Calculated properties

orthorhombic CdBa3O4 (space group Cmmm, No. 65); DFT (r2SCAN) (remark: without LO-TO splitting); top optical phonon: 446 cm⁻¹
orthorhombic RhGe2 (space group Pnnm, No. 58); DFT (r2SCAN); resistivity at 300 K: 25.1 μΩ cm
monoclinic Zn4MgSe3Te2 (space group Cm, No. 8); SevenNet-0 (machine-learned potential); volume: 26.6 Å³ per atom
hexagonal CaLiCO3F (space group P-6m2, No. 187); SevenNet-0 (machine-learned potential); volume: 13.4 Å³ per atom